formula & case & functional & remark & weight of the assigned motion in the band [%] \\
\hline
otherwise H-covered Si(110) & band of the torsion of SiH bonded to Ge (mixed with the bend of H bonded to two Si; one mode per cell) at the reacting site after the step SiH2Cl* → SiH* + HCl(g) (at two bonded surface atoms (Ge-SiH2Cl and Ge-H)), 1.3 nm² cell & r²SCAN+rVV10 & the product may have lower forms & 48 \\
hydroxyl-covered (0001) face of alpha-Al2O3 with 15.3 bridged OH groups/nm² & band of the antisymmetric Hf-O stretch of O bonded to two Al and Hf (mixed with the skeletal bend at Al bonded to six O; one mode per cell) at the reacting site after the step O-H* + O-HfCl3* → (O)2HfCl2* + HCl (earlier: HfCl4 binds at O-H and loses Cl as HCl), cell area 1.4 nm² & r²SCAN+rVV10 & the product may have lower forms; less sure, as it couples to atoms that were held & 51 \\